formula  case  functional  N↑ − N↓ at 2.8 Å separation
an isolated pair of neutral Mo and Hg atoms  lowest electronic state found, spin-unrestricted  scalar-relativistic r2SCAN  6